formula, case, theory, remark, core-level Pt 4f binding-energy shift (relative to the mean line inside the electrode without the defect) [eV], initial-state part of the Pt 4f shift (relative to the mean line inside the electrode without the defect) [eV], final-state (screening) part of the Pt 4f shift (relative to the mean line inside the electrode without the defect) [eV]
Pt(111)/monoclinic HfO2(010)/Pt(111) stack, Pt atom (bonded to 1 O at 2.00 Å and 9 Pt at 2.70 to 2.96 Å; bonded to the added O; in the electrode's outer plane) at interstitial O (1.9 Å into the monoclinic HfO2(010) from the electrode's outer plane) in a stack, PBEsol ΔSCF on r²SCAN geometries, atoms' shifts narrowly missed their lab check; one small model of the interface, 0.42, 0.28, 0.14